Calculated properties

rev-vdW-DF2 gives the reaction Al(C2H5)(dmap)* → Al(dmap)* + C2H5* on Al-terminated Ni2Al3(10-11) (dmap: 1-dimethylamino-2-propoxide) (remark: this method missed its lab check) an activation barrier from the adsorbed reactant of 0.77 eV.
rev-vdW-DF2//r²SCAN+rVV10 gives the reaction In (adatom) + Si (top layer) → In (top layer) + Si (adatom) (an adatom's exchange into the top layer) on clean Si(001)-2×1, strained by −3.0% in its plane (2.22 nm² cell) (remark: not checked against measurements) an activation barrier (largest rise from a minimum to a saddle) of 1.52 eV and a reverse barrier (largest rise from a minimum to a saddle) of 0.45 eV.
transition-state theory with Eckart tunneling on r²SCAN-D4//ωB97X-D3(BJ) predicts that the gas-phase oxidative addition Rh(hfac)(CO) + HCl → RhH(hfac)Cl(CO) (hfac: hexafluoroacetylacetonate) (remark: the same calculation in ωB97M-V missed its lab check on rates; in ωB97M-V at 300 °C it's limited by collisions, so only an upper bound; overstated, as the saddle lies below the reactants; may be far slower at low pressure) has a log10 of the rate constant in cm³ molecule⁻¹ s⁻¹ (100 °C, high-pressure limit) of -9.4, a log10 of the rate constant in cm³ molecule⁻¹ s⁻¹ (200 °C, high-pressure limit) of -9.4, a log10 of the rate constant in cm³ molecule⁻¹ s⁻¹ (300 °C, high-pressure limit) of -9.3 and a log10 of the rate constant in cm³ molecule⁻¹ s⁻¹ (400 °C, high-pressure limit) of -9.3.
r²SCAN on r²SCAN+rVV10 geometries gives γ-InSe (R3m) doped with Si on 3.12% of the In sites (5.3×10²⁰ cm⁻³) (bulk, supercell with neutral dopants, site next to 3 Se and 1 In in the upper (+z) half-layer, fixed undoped r2SCAN+rVV10 lattice, Wyckoff site symmetry 3m, spin-orbit coupling omitted) (remark: the same calculation in HSE06 missed its lab check; another form is close in energy, and other methods may prefer it; the sampled k-points may miss some valleys) an optical effective mass of the electrons of 0.374 m_e and a unscreened plasma energy of 1.40 eV.
HSE06 on r²SCAN geometries predicts that an O atom (bonded to 4 Zn; 3.18 Å from the defect) at interstitial H (charge +1; as a hydroxyl; nearest metals Zn at 2.3 Å, Zn at 2.4 Å, Zn at 2.6 Å, Zn at 2.7 Å and Zn at 2.8 Å) in a-InZnO (In:Zn = 1:5) (remark: such values missed their lab check; a learned potential made the glass; includes a lasting rearrangement of the glass) has a quadrupole coupling C_Q of ¹⁷O of -1.98 MHz.
r²SCAN+rVV10 with HSE06 band edges gives nitrogen substituting for selenium in ordered GeSe0.75S0.25 in P-1 (ordered alloy, Wyckoff position 2i, coordinated by 3 Ge at an average distance of 2.56 Å) (remark: a further charge may be stable; this method missed its lab check) a highest stable charge of 0.00 e and a lowest stable charge of -1 e.
TASK predicts that a regular N atom (as a self-trapping site) near the interface of SiO2 on Si3N4 (z = 6.2 Å into a-Si3N4 (z = 0 at interface 2), bonding neighbors: 3 Si) (remark: one site in one model; shallow levels aren't counted) has a stable charge across the gap of amorphous Si3N4 of 0.00 e.
r²SCAN on HSE06 geometries predicts that technetium substituting for germanium in tetragonal germania (charge 0, spin 3/2, about D2h symmetry, nucleus: O with 3 Ge at 1.88 to 1.91 Å, 3.93 Å from the atom with the most spin, mean of 8 alike) (remark: in a test radical the isotropic part was over 25% off the all-electron value) has an isotropic ¹⁷O hyperfine coupling a of -0.81 MHz and an axial ¹⁷O hyperfine coupling b (A∥ = a + 2b) of -0.27 MHz.
r2SCAN predicts that Cu at a Σ = 5 (001) twist boundary in fcc Al (solute coverage of one atom per 0.80 nm²) (remark: only its sign was checked against measurements) has a Rice-Wang change in the work of separation per solute atom (negative if embrittling) (solute left where the cleavage finds it) of 0.34 eV and a change in the work of separation per area (solute left where the cleavage finds it) of 0.07 J/m².
a mean-field microkinetic model on rev-vdW-DF2 (worse than guessing on published processes) predicts that TiCl4/SiH3Cl thermal ALD of TiSi2 on Si/Ti-terminated C54-TiSi2(131) (a < b < c axes) (doses: 10 Pa for 2 s then 100 Pa for 10 s, with 5 s purges) (remark: this model missed its lab check; some by-products' volatility is assumed; whether it grows is reversed if a metal atom can join or leave the film with one halogen; saturation is unsure, as dense layers rebuild the surface; no growth of TiSi2; that may be false, as this functional puts deposition too far uphill) has a net Si growth per cycle (100 °C) of 0.00 atoms/nm², a net Ti growth per cycle (100 °C) of 0.00 atoms/nm², a net Si growth per cycle (200 °C) of 0.00 atoms/nm², a net Ti growth per cycle (200 °C) of 0.00 atoms/nm², a net Si growth per cycle (300 °C) of 0.00 atoms/nm² and a net Ti growth per cycle (300 °C) of 0.00 atoms/nm².
optB88-vdW//rev-vdW-DF2 gives the CH3CH2CH2* → CH3CHCH2* + H* step on a η2-CuAl(001) slab with Al/Cu termination, Miller indices referred to axes b < c < a (remark: the same calculation in rev-vdW-DF2 missed its lab check) an activation barrier from the adsorbed reactant of 1.10 eV.
B3LYP-D4/C-PCM predicts that the second transition state for Al–N bond cleavage in AlCl2(H2O)-NHAl(OH)2(H2O) (AlN cluster model) by HF in aqueous solution (3 further explicit waters, etchant at 1 mol/L, a path on which the metal first binds the new group; at this point: Al-N breaks) has a Al-N distance (bond to the leaving group) of 2.959 Å and a magnitude of the imaginary frequency of 104 cm-1.
r²SCAN+rVV10 gives the reaction O-SiH2(NEt2)* + OH → O-SiH2(NEtCHMe)* + H2O (hydrogen abstraction by a radical; following O-H* + SiH2(NEt2)2 → O-SiH2(NEt2)* + HNEt2; the grafted Si is bonded to one O of the surface) on α-cristobalite SiO2(101) slab with 4.9 single Si–OH groups per square nanometer of surface (simulation cell of area 1.63 nm²) (remark: not checked against measurements; no saddle was found) an activation barrier (from the start of the path) of 0.00 eV and an overall barrier (largest rise from any state to a later one, desorption included) of 0.25 eV.
r2SCAN predicts that a free-standing 1.36 nm diameter [110] nanowire of Al3Zr in I4/mmm (D023 structure, 48 atoms per repeat, as Al36Zr12) (remark: not checked against measurements; magnetic here, unlike the bulk, perhaps spuriously) has an excess energy over the bulk crystal (0 K) of 0.556 eV/atom and an excess energy per nominal surface area (0 K) of 1.77 J/m².
r2SCAN predicts that a Ga atom (bonded to 4 O; 3.85 Å from the defect) at an O vacancy with two H 2.2 and 4.7 Å away (charge +2; as one H on metal and a hydroxyl; the missing O was bonded to 2 In, 1 Ga and 1 Zn; the metals nearest to the vacant site are Zn at 2.0 Å, Ga at 2.1 Å, In at 2.5 Å, In at 2.9 Å and Ga at 3.2 Å) in amorphous InGaZnO_x (In/Ga/Zn molar ratio 1/2/1) (remark: not checked against measurements; a learned potential made the glass; without the cell's charged background, about 0.2 eV higher per unit of positive charge; with the core hole its sign may differ) has an initial-state Ga 1s binding-energy shift (relative to its element's mean in the defect-free film) of -0.13 eV and an initial-state Ga 1s binding-energy shift (relative to the same atom without the defect) of -0.12 eV.
HISS predicts that an O vacancy decorated with NH near the interface of amorphous Al2O3 on amorphous SiO2 (depth in a-Al2O3 = 0.6 Å, relative to interface 1) (remark: one site in one model; a lower structure may be missing; not checked against measurements) has a passivation reaction energy (negative if exothermic) exchanging atoms with N2 molecules and H2 molecules (Fermi level at mid-gap of amorphous Al2O3) of -2.59 eV and a passivation reaction energy (negative if exothermic) from NH3, releasing H2 (Fermi level at mid-gap of amorphous Al2O3) of -1.36 eV.